DFT results

crystal  space group  case  functional  remark  result
oxygen vacancy near the a-SiO2/a-InGaZnO4 interface  -  1.6 Å into the amorphous SiO2 from interface 1, total charge +2, reaction: H in the O vacancy + H on a nearby anion → the vacancy + H2  r2SCAN  one path at one site in one model; an end point may not be fully relaxed; may include a change elsewhere in the stack; more than one step, with one saddle converged; not checked against measurements  backward barrier 0.19 eV
polar o-Hf0.5Zr0.5O2 with 18.8% of the cations replaced by Ga and 4.69% of the O sites left vacant as compensation  -  zero stress, single Hf13Zr13Ga6O61 SQS, single domain, axis 1 ∥ long axis, axis 3 ∥ P (fluorite reference)  r2SCAN  not checked against measurements  stiffness tensor element c44 73 GPa; stiffness tensor element c55 49 GPa; stiffness tensor element c66 87 GPa
bare Ru(0001)  -  ordered monolayer of the alcohol C12H26O (R-OH → RO* + ½ H2, R = dodecyl), 4.54 molecules per nm², 2 per cell  r²SCAN+rVV10 on rev-vdW-DF2 geometries  not checked against measurements  average reaction energy per adsorbate (uncoated surface and gas as reference, negative = favourable) -1.84 eV; work function Φ of the uncoated substrate 5.16 eV
perovskite modification of BaTiO3  -  (110) film clamped to the lattice of SrRuO3, space group Amm2, pseudocubic axes a ≤ b  PBEsol  not checked against measurements  site-averaged Ti polar displacement δ_a 0.108 Å; average b-axis polar displacement of titanium atoms 0.108 Å; c component of the average Ti polar displacement 0.000 Å
amorphous In-Ga-Zn-O (In:Ga:Zn = 4:1:1)  -  O atom (bonded to 3 In and 1 Zn; 3.18 Å from the defect) at interstitial H (charge -1; as a hydroxyl; nearest metals Zn at 2.5 Å, In at 2.8 Å, In at 2.8 Å, Ga at 3.0 Å and Ga at 3.1 Å)  r2SCAN  not checked against measurements; a learned potential made the glass; it may ionize in a larger cell; metals trap two of the electrons, and in HSE06 such forms are almost never as stable as charge +1; without the cell's charged background, about 0.2 eV higher per unit of positive charge; with the core hole its sign may differ  O 1s XPS binding energy shift (initial-state approximation) referenced to the mean of all O sites in the defect-free film -0.16 eV; defect-induced initial-state shift in the O 1s binding energy of the same atom -0.24 eV
first transition state (TS1) for breaking the Si-N bond of the Si3N4 model cluster Si(NH2)2F-NHSiH3 with HF2⁻(aq)  -  6 further explicit waters, etchant at 1 mol/L, associative path; at this point: Si-F forms  ωB97M-V/SMD//B3LYP-D4  -  Wiberg index of the scissile Si–N bond to the leaving group 0.83; IAO charge on the central Si atom 1.90 e; IAO partial charge of the leaving nitrogen atom -1.20 e; Wiberg bond index of the forming Si–F bond 0.05
(101) face of alpha-cristobalite SiO2 with 2.4 O-bound trimethylsilyl groups and 2.4 OH groups per square nanometre  -  surface Si atom (bonded to 3 O, and to O of the adsorbate; 3.8 Å below the adsorbate-free surface's top heavy atom) beside adsorbed atomic O, adsorbed at an areal density of 0.61/nm²  PBEsol ΔSCF on r²SCAN+rVV10 geometries  its lab check passed, but had no case like this; one of several forms of this termination; at best metastable, as a reacted form is lower; a bond of the surface opens  binding energy E_b of the silicon 2p3/2 level with respect to the vacuum level of the surface without adsorbates (calibrated to one measured line) 107.56 eV; ΔBE(Si 2p3/2) vs. the substrate peak -0.02 eV
In2O3 with an amorphous structure  -  In atom (bonded to 5 O; to 6 O without the defect; 2.56 Å from the defect) at interstitial H (charge -1; as a hydroxyl; nearest metals In at 2.6 Å, In at 2.6 Å, In at 2.8 Å, In at 2.9 Å and In at 3.0 Å)  LAK on r²SCAN geometries  such values missed their lab check, which had only other elements; a learned potential made the glass; it may ionize in a larger cell; metals trap two of the electrons, and in HSE06 such forms are almost never as stable as charge +1; includes a lasting rearrangement of the glass  indium-115 quadrupolar coupling C_Q -201 MHz
LaNi  Cmcm  axes a < c < b  PBEsol + Boltzmann transport with electron-phonon scattering  the same calculation in r2SCAN missed its lab check  phonon-limited electrical resistivity along a at 295 K 29.4 uOhm cm; electrical resistivity due to phonon scattering at 295 K, current along b 59.2 uOhm cm; phonon-limited electrical resistivity along c at 295 K 25.3 uOhm cm; 295 K lattice-scattering resistivity ρ_ph (harmonic mean over the three principal axes) 33.2 uOhm cm; electron mean free path λ at 295 K, from the ρλ product and the phonon-limited resistivity 3.37 nm
Mo(321) with adsorbed (CH3)3CN  -  -  RPBE//rev-vdW-DF2  the same calculation in rev-vdW-DF2 missed its lab check  formation energy taking CH4(g), NH3(g) and H2(g) as reference states 2.57 eV
dissociative attachment process e + LaBr2 → Br⁻ + LaBr in the gas phase  -  -  ωB97M-V//ωB97X-D3(BJ)  not checked against measurements; a ground state's spin is unsure; spin-contaminated  thermochemical onset at 0 K 1.23 eV
clean Cu(111)  -  MoCl5 adsorbed on a full inhibitor layer of pyridine (bound by pyridine → C5H4N* + ½ H2; 4.7 per nm²), less one molecule per cell,, 1.48 nm² slab cell, gas phase at 10 Pa  transition-state theory on optB88-vdW//r²SCAN+rVV10  not checked against measurements; with estimated vibrations  log10(θ) at adsorption-desorption equilibrium for the intact molecule, 400 °C, reactions ignored 0.0
RP Ca3Sn2O7  -  Cmc2_1, fully optimized at zero pressure, axes referred to the Ruddlesden-Popper aristotype, a ≤ b  LDA  the same calculation in r2SCAN+rVV10 missed its lab check  soft phonon frequency for polarization along a 179 cm^-1; soft-mode wavenumber along b 179 cm^-1; frequency of the soft mode polarized along c 95 cm^-1; fractional soft-mode contribution to ε_ion along a 0.17; fractional soft-mode contribution to ε_ion along b 0.17; soft-mode fraction of the ionic dielectric constant along c 0.13
diamond cubic Si  Fd-3m  In on Si's site next to interstitial Si, charge 0, spin 1/2, about Cs symmetry, nucleus: Si with 3 Si at 2.34 to 2.35 Å and 1 In at 2.59 Å, 2.94 Å from the atom with the most spin  r²SCAN on HSE06 geometries  probably depends on the cell's size  Voronoi spin population of the atom 0.032 electrons
SiGe (F-43m) with In on 3.7% of the Si sites (8.7×10²⁰ cm⁻³)  -  ordered alloy, periodic array of neutral dopants, at the undoped r2SCAN lattice, site symmetry -43m  r2SCAN  not checked against measurements  mean NN distance d_NN of In 2.543 Å; off-centre displacement of indium 0.00 Å; average first-nearest-neighbor (1NN) distance at the host site prior to substitution 2.402 Å
gaseous Ga(OMe)2  -  name: dimethoxogallium  ωB97M-V without VV10//ωB97X-D3(BJ)  not checked against measurements  mean static electronic polarizability volume α′ 10.5 Å3
reaction MoOCl4* + SiCl3* → MoOCl3* + SiCl4* on Si-terminated hexagonal MoSi2(10-11)  -  -  rev-vdW-DF2  further bonds break past the saddle  transition-state Mo–Cl bond length for the bond being broken 3.32 Å; forming Cl-Si bond distance at the TS 2.40 Å; ν_imag of the transition state (magnitude, slab frozen) 108 cm^-1; net Bader charge of the adsorbate at the transition state -2.83 e; zero-point energy contribution to the forward activation barrier -0.03 eV
a bilayer of WSSe (S-W-Se from the bottom) in AbA BaB stacking  -  sites lettered from the bottom, anions in capitals  optB86b-vdW  not checked against measurements  energy of the valence band top measured from the vacuum level above -4.537 eV; conduction band minimum relative to the top vacuum level -3.495 eV
gas-phase reaction ZrBr(NMe2)3 → ZrBr(NMe2)2 + NMe2  -  -  ωB97M(2)//PBE0-D3(BJ)  not checked against measurements  bond strength as the dissociation enthalpy at T = 298 K 384.9 kJ/mol
wurtzite GaN  P63mc  B on Ga's site next to interstitial N, charge +1, spin 1, about Cs symmetry, nucleus: Ga with 4 N at 1.89 to 2.12 Å, 2.12 Å from the atom with the most spin  r²SCAN on HSE06 geometries  the isotropic part lacks core polarization; in a test radical the isotropic part was over 25% off the all-electron value  Fermi contact term for ⁶⁹Ga 7.65 MHz; anisotropic part (A∥ − a_iso)/2 of the ⁶⁹Ga hyperfine interaction 3.38 MHz
4H-SiC(0001) with one Si–OH bond at every outermost Si atom  -  band of the antisymmetric C-H stretch of CH3 bonded to Si (6 modes per cell) at the reacting site after the step O-H* + SiMe3(NMe2) → O-SiMe3* + HNMe2, in-plane cell area of 1.0 nm²  rev-vdW-DF2  an idealized termination; the product may have lower forms  ω_harm (intensity-weighted mean) 3015 cm^-1
polar o-Hf0.5Zr0.5O2 with 3.12% of the cations replaced by Mg and 1.56% of the O sites left vacant as compensation  -  lattice-matched to the polar phase's (001) plane under -3% biaxial strain, own minimum-energy orientation, cation disorder from a single Zr16Hf15MgO63 SQS  PBEsol  not checked against measurements  computed band gap (counting any defect levels) 3.72 eV
the reaction Ti(N(CH3)2)3(Cp)* → Ti(N(CH3)2)3* + (Cp)* on Si-terminated C54-TiSi2(111)  -  -  optB88-vdW//rev-vdW-DF2  the same calculation in rev-vdW-DF2 missed its lab check; a much lower path may exist; DFT didn't follow the whole path  intrinsic activation energy of the surface step, from the adsorbed reactant 1.17 eV; transition-state energy relative to the gas-phase reactant -0.21 eV
cubic BAs  F-43m  Hf on B's site, charge +1, Hf relaxed off the site, no free-carrier scattering  HSE06 (partly with r²SCAN force constants) + T-matrix and Boltzmann transport  the same calculation in r2SCAN missed its lab check on dopants that give free carriers; from a small supercell, whose images affect the defect strongly  κ_lat(300 K) at a defect concentration of 1×10¹⁷ cm⁻³ 1560 W/m·K; lattice component of the thermal conductivity at 300 K with 1 × 10¹⁸ defects per cm³ 1140 W/m·K; 300 K lattice thermal conductivity at a defect density of 1E19 cm-3 371 W/m·K; lattice thermal conductivity at 300 K for a defect concentration of 1 × 10²⁰ cm⁻³ 86.3 W/m·K
an isolated pair of neutral Be and Na atoms  -  lowest electronic state found, relative to the separate atoms  scalar-relativistic MP2  not checked against measurements  V(r = 0.05 Å) 9151.1 eV; V(r = 0.07 Å) 5875.3 eV; V(r = 0.1 Å) 3534.3 eV; V(r = 0.125 Å) 2495.5 eV; V(r = 0.15 Å) 1837.4 eV; V(r = 0.2 Å) 1088.8 eV
an O vacancy in amorphous In-Zn oxide (In:Zn = 2:1)  -  mean over 9 sites with 3 In around the O site, Fermi level at the conduction band minimum, against ½O2  HSE06  a learned potential made the glass; not checked against measurements  defect formation energy E^f[X^q] for q = +2 2.17 eV
gaseous AlH(nPr)  -  name: hydrido(propyl)aluminium  binary-encounter-Bethe (BEB) theory on Hartree-Fock orbitals with an ωB97M-V threshold  not checked against measurements  peak value of the total electron ionisation cross-section Q_ion 12.2 Å²; position of the maximum in the electron ionisation cross-section 64 eV
clean Ir(111) surface after uptake of 5.2 S atoms/nm²  -  surface area of 0.76 nm² per cell  r²SCAN+rVV10  -  broken backbonds per supercell 0.0
isolated neutral P–Au atom pair  -  lowest state found, a positive value means Au is the positive end of the dipole  scalar-relativistic r²SCAN  -  dipole moment at a separation of 1.2 Å 0.33 D; dipole moment at a separation of 1.3 Å 0.71 D; dipole moment at a separation of 1.4 Å 0.99 D; dipole moment at a separation of 1.5 Å 1.21 D; dipole moment at a separation of 1.6 Å 1.37 D; dipole moment at a separation of 1.8 Å 1.55 D
AlN(10-10) with all Al on-top sites singly occupied by NH2 and all N on-top sites by H  -  band of the C-H stretch of CH3 bonded to N (the 3rd highest in wavenumber of 3 such; one mode per cell) at the reacting site after the step N-H* + Hf(NMe2)4 → N-Hf(NMe2)3* + HNMe2, in-plane cell area of 0.9 nm²  rev-vdW-DF2  the product may have lower forms  harm. freq. 2807 cm^-1
InAl7N8  Cm  Si on N's site, an ordered alloy, on the 2a site with 4 Al neighbours at a mean 1.94 Å, with the pure elements as reservoirs  HSE06  not checked against measurements  ΔH_f (E_F = E_VBM + E_g/2) 7.18 eV; thermodynamically stable charge state at E_F = E_VBM + E_g/2 0.00 e; formation energy (charge +1, Fermi level at VBM) 5.24 eV; formation energy (charge 0, Fermi level at VBM) 7.18 eV; formation energy (charge -1, Fermi level at VBM) 9.80 eV
adlayer of tmeda on Co(0001)  -  1.33 nm² cell, tmeda: tetramethylethylenediamine  rev-vdW-DF2  not checked against measurements  E_ads per adsorbate at 0.8 nm⁻² (average, negative = bound) -1.53 eV; E_ads per adsorbate at 1.5 nm⁻² (average, negative = bound) -1.32 eV; E_ads per adsorbate at 2.3 nm⁻² (average, negative = bound) -1.08 eV; E_ads per adsorbate at 3.0 nm⁻² (average, negative = bound) -0.92 eV